Within scalar-relativistic r2SCAN, the lithium–silicon neutral-atom pair in isolation (lowest electronic state found, unrestricted calculation) is found to have a net number of unpaired spins (0.05 Å apart) of 1, a net number of unpaired spins (0.07 Å apart) of 1, a net number of unpaired spins (0.1 Å apart) of 1, a net number of unpaired spins (0.125 Å apart) of 1, a net number of unpaired spins (0.15 Å apart) of 1 and a net number of unpaired spins (0.2 Å apart) of 1.

the (11-22)[1-100] symmetric tilt grain boundary in hcp Zr was studied in LAK + Landauer transport (remark: the same calculation in r2SCAN missed its lab check; a lower structure may exist), where its specific resistance equals 3.63 fΩ m², its mean electron reflection probability equals 64.3 % and its Landauer conductance per area equals 0.1770 ×10¹⁵ S/m².

Within LAK on r2SCAN geometries, an H atom (no metal; nearest O at 2.08 and 2.45 Å; H at 0.760 Å) at an O vacancy holding two H (charge +1; as H2; the missing O was bonded to 1 In and 2 Ga; nearest metals Ga at 1.8 Å, In at 2.1 Å, Ga at 3.0 Å, Ga at 3.0 Å and Ga at 3.2 Å) in In-Ga-O in the amorphous phase (In:Ga at. ratio 1:1) (remark: a learned potential made the glass; it may ionize in a larger cell; this form is never the stable one in HSE06) is found to have a net s spin on the atom (in its PAW sphere) of 0.019 electrons.

Within r2SCAN+rVV10//rev-vdW-DF2, the reaction Rh(C2H4)2Cp(g) + 9 HCOOH(g) → Rh(s) + 18 CO(g) + 31/2 H2(g) (remark: this method missed its lab check, putting depositions too far uphill) is found to have an electronic reaction energy of 23.47 eV, a reaction free energy with each gas at 1 bar (200 °C) of 4.14 eV, a reaction free energy with each gas at 1 bar (300 °C) of 0.92 eV and a reaction free energy with each gas at 1 bar (400 °C) of -2.31 eV.

Within HSE06 (partly with r2SCAN force constants) + T-matrix and Boltzmann transport, vanadium incorporated on the C sublattice in 4H-SiC [P6₃mc, no. 186] (4H phase, V displaced from the quasi-cubic C site into an interstitial-vacancy-like geometry, +3 charge state, 1×10²⁰ defects per cm³, without phonon-electron scattering, isotropic average) (remark: the same calculation in r2SCAN missed its lab check on dopants that give free carriers; the defect's scattering is probably a little low; from a small supercell, whose images affect the defect strongly) is found to have a lattice thermal conductivity at 300 K (with only the defect's force-constant change) of 167 W/(m K).

Within HSE06 on r2SCAN geometries, an O atom (bonded to 4 In at 2.09 to 2.45 Å) in In-Zn-O in the amorphous phase (In:Zn at. ratio 1:1) (sample 3, generated by quenching, no defect introduced) (remark: such values missed their lab check; a learned potential made the glass) is found to have a quadrupole coupling C_Q of ¹⁷O of -2.26 MHz.

the gas-phase reaction SiCl3OCH(CH2N(CH3)2)(CH3) → CH3N(CH3)CH2C(CH3)O + SiHCl3 was studied in r2SCAN+rVV10//PBE0-D3(BJ) (remark: not checked against measurements), where its reaction enthalpy at 298 K equals 179.1 kJ/mol.

Within r2SCAN+rVV10 on rescaled PBEsol geometries, the step edge parallel to [33̄1] between (110) terraces of WSi₂ (C11b structure, unreconstructed, one layer high, from the vicinal (3 2 -3) surface with terraces 5.7 Å wide) (remark: such dipoles came out smaller than the few measured ones) is found to have a step dipole moment per period (positive if it lowers the work function) of -0.153 D.

Within HSE06 hybrid DFT, self-trapped holes (a peroxide at charge +2) in amorphous InGaZnO4 (cooled at 270 K/ps) (on atoms within a few Å of an O site at the top of the valence band, originally bonded to Ga at 1.86 Å, Zn at 1.93 Å, In at 2.09 Å) (remark: a learned potential made the glass; not checked against measurements, and a related check on crystals missed; a single hole may be bound too weakly; one site in one model) is found to have a transition level below conduction band (+2/+1) of 1.56 eV, a transition level below conduction band (+1/0) of 2.09 eV, a transition level above valence band (+2/+1) of 1.07 eV and a transition level above valence band (+1/0) of 0.53 eV.

The reaction MoO2Br2 → MoO2Br* + Br* on clean TiN(100) (surface cell area 1.16 nm²) was studied in r2SCAN+rVV10 (remark: not checked against measurements), where its reaction energy (from the separated reactants to the adsorbed products) equals -4.33 eV.

The reaction O-H* + HfCl4 → O-HfCl3* + HCl on amorphous TiO₂ film surface with an areal OH density of 4.1/nm² (surface cell area 1.46 nm²) was studied in r2SCAN+rVV10 (remark: one patch of a glass that a learned potential made), where its length of the new Hf-O bond in the product equals 2.12 Å.

TiO₂:La,H (rutile, 2 La_Ti + 2 H_i in 8 f.u.) (lowest arrangement found, stress-free, space group P-1, the ideal rutile cell's axes a ≤ b, single domain at 0 K and fixed strain) was studied in DFT-LDA (remark: the same calculation in r2SCAN+rVV10 missed its lab check; the rutile cell is probably only metastable; the rutile cell is partly reconstructed; functionals disagree over twofold along one direction; functionals disagree on whether it's polar; undoped rutile TiO2 comes out much too soft), where its mean static permittivity equals 47.5, its static permittivity along a equals 32.5, its static permittivity along b equals 38.7 and its static permittivity along c equals 71.1.

Within HSE06 on r2SCAN geometries, a Zn atom (bonded to 4 O; 2.53 Å from the defect) at an O vacancy holding two H (charge +2; as one H on metal and a hydroxyl; the missing O was bonded to 2 Ga and 1 Zn; nearest metals Ga at 1.8 Å, Ga at 1.9 Å, Zn at 2.3 Å, Zn at 2.7 Å and Zn at 3.6 Å) in Ga-Zn-O in the amorphous phase (Ga:Zn at. ratio 1:2) (remark: such values missed their lab check; a learned potential made the glass) is found to have a quadrupole coupling C_Q of ⁶⁷Zn of 20.2 MHz.

Within LAK on r2SCAN geometries, an O atom (of a hydroxyl; neighbours Zn at 1.99 Å (which has 4 O), In at 2.12 Å (6 O), In at 2.55 Å (6 O); H at 0.985 Å; 0.98 Å from the defect) at interstitial H (charge +1; as a hydroxyl; nearest metals Zn at 2.5 Å, Zn at 2.7 Å, Ga at 2.8 Å, In at 2.8 Å and In at 2.9 Å) in amorphous In-Ga-Zn oxide (In:Ga:Zn = 2:2:1) (remark: such values missed their lab check; a learned potential made the glass) is found to have a quadrupole coupling C_Q of ¹⁷O of -5.69 MHz and a field-gradient asymmetry η of 0.42.

a regular Al-O bond near the interface of Al2O3 on Al0.25Ga0.75N(0001) (1.6 Å into the amorphous Al2O3 from interface 1, the Ga face, (0001), of Al0.25Ga0.75N against Al2O3, total charge 0, reaction: Al-O + H2 → Al-H + H-O) was studied in RPBE (remark: one path at one site in one model; the end is hardly a minimum; not checked against measurements), where its energy of the final state relative to the neutral site alone and H2 in the gas equals 2.66 eV.

Within ωB97X-D3(BJ), gaseous Ru(allyl)Br(CO)⁻ (doublet, anion of: (allyl)bromo(carbonyl)ruthenium) is found to have a Hirshfeld spin population on the Br atom of 0.01 and a Hirshfeld spin population on the carbonyl ligand of -0.02.

H2 adsorbed on a full inhibitor layer of (dimethylamino)trimethylsilane (bound by SiMe3(NMe2) → SiC5H14N* + ½ H2; 2.0 per nm²) on clean (110) facet of Mo (A = 1.54 nm², P = 10 Pa) was studied in transition-state theory on rev-vdW-DF2//r2SCAN+rVV10 (remark: r2SCAN+rVV10 missed its lab check on layers' densities and losses), where its log10 of the equilibrium fractional coverage by the intact molecule, ignoring reactions (250 °C) equals -8.8.

Mo incorporated on the Al sublattice (Mo_Al) in zincblende AlP [F4̄3m, no. 216] (q = +1, S = 2/2, without phonon–carrier scattering, n_def = 1×10²⁰ cm⁻³) was studied in HSE06 (partly with r2SCAN force constants) + T-matrix and Boltzmann transport (remark: the same calculation in r2SCAN missed its lab check on dopants that give free carriers; the defect's scattering is probably a little low; leaves out scattering by the defect's spin or reorientation), where its lattice thermal conductivity at 300 K (free paths limited by boundaries to 20 nm) equals 10.6 W/(m K), its lattice thermal conductivity at 300 K (free paths limited by boundaries to 100 nm) equals 20.6 W/(m K) and its lattice thermal conductivity at 300 K (free paths limited by boundaries to 1000 nm) equals 32.9 W/(m K).

The P interstitial (Pᵢ) in alpha-quartz SiO₂ [P3₂21, no. 154] was studied in HSE06 hybrid DFT (remark: a lower state may be missing; the host's gap may be too narrow; this method missed its lab check), where its transition level above valence band (+3/+2) equals 1.84 eV, its transition level below conduction band (+3/+2) equals 5.98 eV, its transition level above valence band (+2/+1) equals 2.78 eV, its transition level below conduction band (+2/+1) equals 5.04 eV, its transition level above valence band (+1/0) equals 3.50 eV and its transition level below conduction band (+1/0) equals 4.32 eV.

1/2[111̄](112) slip in cubic IrAl [Pm3̄m, no. 221] was studied in r2SCAN meta-GGA (remark: not checked against measurements; the energy rises all the way to the end), where its unstable stacking fault energy (relaxed only along the normal) equals 1685 mJ/m² and its fraction of the slip at the energy's maximum (relaxed only along the normal) equals 1.

Within r2SCAN+rVV10, a Cl atom (in ClSi; bonded to Si) of reacted SiCl2 (split into ClSi (on Al and Ru) and Cl (on Al and Ru)) on clean RuAl(110) (at a coverage of 1.00/nm²) (remark: other products may be lower) is found to have a bond length Cl-Si of 2.05 Å and a height above the adsorbate-free surface's top heavy atom of 3.8 Å.

the gas-phase ion-pair formation e⁻ + SnCl2(OtBu) → SnCl(OtBu)⁺ + Cl⁻ + e⁻ was studied in r2SCAN-D4//ωB97X-D3(BJ) (remark: not checked against measurements), where its thermochemical threshold energy at 0 K equals 7.20 eV.

wurtzite AlN co-doped with Zn (4.17% of cation sites) and Hf (4.17% of cation sites) (no applied stress, one SQS realization with cell contents Al₄₄Zn₂Hf₂N₄₈) was studied in DFT-LDA (remark: not checked against measurements), where its lattice constant a equals 3.114 Å and its lattice constant c equals 4.963 Å.

The reaction PH3(g) + CH3* → PH2* + CH4(g) (exchange with a surface group; the molecule's H atom bonds to the surface group's C atom, and the rest of the molecule stays on the surface) at a surface Ga atom on otherwise clean GaP(001)-2×4 with mixed dimers (a neighbouring P bears H, 2.36 nm² cell) was studied in RPBE//r2SCAN+rVV10 (remark: not checked against measurements), where its activation barrier (from the adsorbed state) equals 1.89 eV, its transition-state energy (relative to the separated reactants) equals 1.75 eV and its reverse barrier (from the adsorbed products) equals 2.33 eV.

Within rev-vdW-DF2 + harmonic transition-state theory, near-surface diffusion of atomic C into the Pd(111) slab (1.7 C/nm², most stable site at depth ≤ 2.15 Å → most stable site at 2.15–4.3 Å depth) is found to have a log10 of the rate constant in s⁻¹ (200 °C) of -6.0, a log10 of the rate constant in s⁻¹ (300 °C) of -2.7 and a log10 of the rate constant in s⁻¹ (400 °C) of -0.4.

Within ωB97M-V//ωB97X-D3(BJ), the gas-phase dissociative ionization e⁻ + BH2Et → BH2⁺ + C2H5 + 2 e⁻ (remark: not checked against measurements) is found to have a thermochemical threshold energy at 0 K of 12.57 eV.

Within LAK on r2SCAN geometries, a Zn atom (neighbours O at 1.88, 1.95 and 2.03 Å; nearest metal Zn at 2.69 Å; 1.72 Å from the defect) with the most spin in its sphere at an O vacancy (charge +1; the missing O was bonded to 4 Zn; nearest metals Zn at 1.7 Å, Zn at 2.0 Å, Zn at 2.4 Å, Zn at 2.5 Å and Zn at 3.4 Å) in In-Zn-O in the amorphous phase (In:Zn at. ratio 1:3) (remark: not checked against measurements; a learned potential made the glass; the isotropic part lacks core polarization; this form is never the stable one in HSE06) is found to have an isotropic ⁶⁷Zn hyperfine coupling of 237 MHz, a principal ⁶⁷Zn hyperfine value (smallest in size) of 225 MHz, a principal ⁶⁷Zn hyperfine value (middle in size) of 228 MHz and a principal ⁶⁷Zn hyperfine value (largest in size) of 259 MHz.

orthorhombic ReCoB [Pnma, no. 62] (at the r2SCAN equilibrium geometry, lattice constants ordered b < a < c) was studied in HSE06 hybrid DFT, where its mean Fermi velocity equals 3.35 ×10⁵ m/s.

the H₂ adsorbate on the silicon-terminated (111) face of CoSi₂ already covered by 16.1 additional silicon atoms per square nanometer (supercell area of 1.12 nm²) was studied in rev-vdW-DF2, where its H-H bond length within the adsorbate equals 0.75 Å.

monoclinic P21/c ZrO₂ with 9.38% cation-site Pb doping and 4.69% of O sites vacant for charge compensation (no applied stress, one SQS realization with cell contents Zr₂₉Pb₃O₆₁) was studied in DFT-LDA (remark: not checked against measurements), where its energy relative to the polar Pca21 phase equals -5.4 meV per formula unit.

Ga- and Ta-codoped o-Hf₀.₅Zr₀.₅O₂ (Pca2₁), Ga at 6.25% and Ta at 6.25% of the cation sublattice (cell relaxed to zero stress, single Hf₁₄Zr₁₄Ga₂Ta₂O₆₄ SQS, all units switched together through Pbcm, oxygen penetrating the cation planes) was studied in HSE06 on r2SCAN+rVV10 geometries, where its theoretical band gap (at the transition state) equals 5.31 eV.

A substitutional Mn impurity (Mn_Fe) in bcc Fe [Im3̄m, no. 229] was studied in GGA-PBEsol (remark: the same calculation in RPBE missed its lab check), where its relaxation volume equals -0.2 Å³, its slope of the formation energy with tensile biaxial strain in the (110) plane equals 3 meV/% and its slope of the formation energy with tensile strain under uniaxial stress along [100] equals 1 meV/%.